DFT results

Task: estimate the LDA result for BaCa4Te2Se3 [Cm] (remark: doubtful: it includes the strain energy of another functional's geometry).
Answer: ΔH_mix relative to BaCa4Te5 (C2/m) and BaCa4Se5 (C2/m) 20.98 meV per atom